First-principles data

According to LDA, L12 Ni3Ge (Pm-3m) (+1.6% uniaxial strain along [111], other dimensions held) has a DOS near E$_{F}$ (about ±0.2 eV) of 0.572 states/eV per atom, a mean carrier speed at the Fermi energy of 1.454 10⁵ m/s, an energy relative to the unstrained structure of 3.143 meV per atom and an applied uniaxial stress (σ > 0 for tension) of 6.053 GPa. At the r²SCAN level, InCu$_{2}$Sn$_{4}$ (R$\bar{3}$m) (-2% biaxial strain parallel to (11$\bar{2}$0)) shows a DOS near E$_{F}$ (about ±0.2 eV) of 0.361 states/eV per atom, an energy relative to the unstrained structure of 4.766 meV per atom and an average of the two in-plane principal stresses (tension taken as positive) of -1.664 GPa. According to PBEsol, Hf2CoN (Cmcm) (-2.4% uniaxial strain along [010], other dimensions held) has a DOS near E$_{F}$ (about ±0.2 eV) of 0.672 states/eV per atom, an energy relative to the unstrained structure of 8.905 meV per atom and an applied uniaxial stress (σ > 0 for tension) of -8.957 GPa. At the r²SCAN level, MgY$_{3}$O (Pm$\bar{3}$m) shows a DOS near E$_{F}$ (about ±0.2 eV) of 0.478 states/eV per atom, a shear modulus (VRH average) of 53.05 GPa, an E$_{VRH}$ of 128.4 GPa, an elastic stiffness c11 of 132.2 GPa, an elastic stiffness c12 of 44.85 GPa and an elastic stiffness c44 of 60.42 GPa. According to rev-vdW-DF2, TiNbMoGa (P4mm) has a DOS near E$_{F}$ (about ±0.2 eV) of 0.447 states/eV per atom and a mean carrier speed at the Fermi energy of 3.305 10⁵ m/s. At the r²SCAN level, SrAuSn$_{3}$ (I4mm) shows a DOS near E$_{F}$ (about ±0.2 eV) of 0.259 states/eV per atom, a Drude ħω_p (rms average over x, y and z) of 4.664 eV, a Drude plasma frequency for light polarized in the basal plane of 5.521 eV, a ⟨ρλ⟩ (orientational average) of 24.24 10⁻¹⁶ Ω m², a ρ$_{0λ}$ within the basal plane of 17.84 10⁻¹⁶ Ω m² and a ρλ along the c-axis of 85.76 10⁻¹⁶ Ω m². According to r²SCAN, Ir$_{3}$Pb$_{2}$Al (P4/mmm) (constrained to the Ir$_{3}$Ga$_{2}$Al lattice) has a DOS near E$_{F}$ (about ±0.2 eV) of 0.726 states/eV per atom. According to optB86b-vdW, MoRh$_{2}$Zn (Pmmm) has a DOS near E$_{F}$ (about ±0.2 eV) of 0.725 states/eV per atom and a mean carrier speed at the Fermi energy of 4.443 10⁵ m/s. At the LDA level, Al2RuCu (Fm-3m) (on the lattice of Ti2RuCu) shows a DOS near E$_{F}$ (about ±0.2 eV) of 0.417 states/eV per atom and a mean carrier speed at the Fermi energy of 6.735 10⁵ m/s. At the PBEsol level, Ag3Cu (P4/mmm) shows a DOS near E$_{F}$ (about ±0.2 eV) of 0.267 states/eV per atom, a mean carrier speed at the Fermi energy of 11.75 10⁵ m/s, a Drude ħω_p (rms average over x, y and z) of 8.597 eV, a Drude plasma frequency for light polarized in the basal plane of 8.733 eV, a bare c-axis plasma frequency ω$_{p}$,c of 8.317 eV and a ⟨ρλ⟩ (orientational average) of 8.465 10⁻¹⁶ Ω m². At the WC level, SrPd2Au4 (I4/mmm) shows a DOS near E$_{F}$ (about ±0.2 eV) of 0.379 states/eV per atom. According to HSE12s+SOC, CaScSe$_{2}$ (R$\bar{3}$m) (constrained to the CaYSe$_{2}$ lattice) has a DOS near E$_{F}$ (about ±0.2 eV) of 0.456 states/eV per atom and a mean carrier speed at the Fermi energy of 4.943 10⁵ m/s.